Calculated properties

We ran HSE06 on the (O_i + O_i) complex in ordered Hf0.5Zr0.5O2 (space group No. 7) (atomically ordered alloy, global-minimum geometry for each charge state q) (remark: not checked against measurements) and found that its (0/2+) charge transition level above the VBM is 1.09 eV, its pressure coefficient of the (+2/0) transition level relative to the valence band maximum is -16 meV/GPa and its rate of change with pressure of EC − ET for the (+2/0) level is 27 meV/GPa.
When the band of the rock of CH3 bonded to Si (mixed with the antisymmetric Si-C stretch of CH3 bonded to Si; the lower in wavenumber of 2 such; one mode per cell) at the reacting site after the step O-H* + SiMe2(NMe2)2 → O-SiMe2(NMe2)* + HNMe2 on hydroxyl-covered (0001) face of alpha-Al2O3 with 15.3 bridged OH groups/nm² (lateral cell size 1.4 nm²) is calculated with PBEsol (remark: not checked against measurements; the product may have lower forms), the IR intensity per cell with the field normal to the surface is 0.7 km/mol.
We ran scalar-relativistic LDA on a pair of neutral Y and I atoms in vacuum (lowest-energy electronic solution found, head-on encounter, energy as ECM) (remark: not checked against measurements) and found that its minimum interatomic separation R_min in a collision at 1 eV is 2.037 angstrom, its minimum interatomic separation R_min in a collision at 3 eV is 1.967 angstrom, its minimum interatomic separation R_min in a collision at 10 eV is 1.806 angstrom, its minimum interatomic separation R_min in a collision at 30 eV is 1.574 angstrom, its minimum interatomic separation R_min in a collision at 100 eV is 1.251 angstrom and its minimum interatomic separation R_min in a collision at 300 eV is 0.961 angstrom.
We ran PBE0-D3(BJ) on the gas-phase reaction In(NMe2)3 + NH3 → In(NH2)(NMe2)2 + HNMe2 (remark: not checked against measurements; the saddle lies below the separated products; the reactants first form a complex; the barrier from the reactants' complex may be much higher) and found that its ΔH^‡ at 298 K for one step, referenced to isolated reactants is -29.4 kJ/mol and its entropy change from separated reactants to the transition state of one step (298 K, 1 bar) is -155 J/(mol K).
We ran PBE0-D3(BJ)//ωB97X-D3(BJ) on F atom elimination from MoF3Cl2 upon gas-phase electron capture to leave the MoF2Cl2⁻ anion (remark: not checked against measurements) and found that its thermochemical threshold at 0 K is 1.10 eV.
When one silver atom incorporated on the ruthenium sublattice of RuAl at 4.3 Å below the aluminum-terminated (100) face is calculated with rev-vdW-DF2, the vertical position of Ag above the clean surface's outermost atoms is -4.28 angstrom, the off-center displacement of Ag is 0.02 angstrom, the distance from the silver atom to its nearest aluminum neighbor is 2.69 angstrom, the distance from the silver atom to its nearest ruthenium neighbor is 2.95 angstrom, the QTAIM charge of Ag is -0.99 e and the max. host atom displacement is 0.12 angstrom.
When the reaction O-H* + MoO2Cl2 → O-MoO2Cl* + HCl at a full inhibitor layer of butyltrihydroxysilane (bound by Si(nBu)(OH)3 + H* → SiC4H11O2* + H2O; 2.8 per nm²), less one molecule per cell, on amorphous SiO2 with 4.1 OH per nm² (1.45 nm² cell, gas at 10 Pa) is calculated with transition-state theory on ωB97M-V//r²SCAN+rVV10 (remark: not checked against measurements; one patch of a glass that a learned potential made; the slab has a lower form; with estimated vibrations), the log10 of the site-normalized net reaction rate in s⁻¹ at 250 °C, with competing channels neglected is 3.5, the log10 of the site-normalized net reaction rate in s⁻¹ at 400 °C, with competing channels neglected is 2.5 and the log10 of the site-normalized net reaction rate in s⁻¹ at 550 °C, with competing channels neglected is 1.8.
When breaking of the Ge–Si bond in the SiGe model compound Ge(SiH3)(OH)2-SiH3 by HF combined with ethanoic acid under aqueous conditions (associative mechanism, not the lowest pathway located, 3 additional explicit waters, preformed etchant complex at 1 mol/L) is calculated with r²SCAN-D4/SMD//B3LYP-D4 (remark: this method missed its lab check; rough, as a constrained structure stands in for a saddle; ωB97M-V's barriers for Ge and SiGe are far above those from measured etch rates), the ΔG‡ at 25 °C (maximum rise in G from the reactants or any prior minimum) is 138.4 kJ/mol.